Task: estimate the HSE result for Pb₃Se₅Sn₃Te [No. 156].
Answer: calculated minimum direct band gap 0.161 eV

Q: What does GGA-PBEsol give for Al₃Hf₃Mn₂Rh [No. 189]?
A: The bulk modulus is 129 GPa.

Q: What does GGA-PBEsol give for H₄MnRb₂ [No. 139] (using the Rb₂MgH₄ cell parameters)?
A: The DOS within ~0.2 eV of EF is 0.336 states/eV per atom, the electron spin polarization in an energy window around EF is -32.63 % and the largest single-site spin moment (m_max) is 3.664 Bohr magnetons.

Task: estimate the vdW-DF-cx result for Ca₂GaPd₂Sn₃ [No. 8] (at p = 0.5 GPa).
Answer: DOS within ~0.2 eV of EF 0.369 states/eV per atom

Task: estimate the r²SCAN result for AsPSb₂Ta₄ [No. 164] (using the Hf₄Sb₂AsP cell parameters).
Answer: bulk modulus 94 GPa

Task: estimate the PET-OMat-S (machine-learned potential) result for Pd3Cu2In2 [C2/m] (remark: without LO-TO splitting).
Answer: highest Γ-point phonon frequency 194 1/cm

Q: What does HSE give for NbNiPt₂ [No. 139]?
A: The c13 is 209.7 GPa, the c33 is 399.9 GPa, the c44 is 142.9 GPa, the νH is 0.307, the longitudinal sound velocity vl (polycrystalline) is 5.234 km s⁻¹ and the polycrystalline shear wave velocity is 2.763 km s⁻¹.

Task: estimate the HSE12s result for Al₃CN₅Ti₃ [No. 156].
Answer: calculated band gap 0.00 eV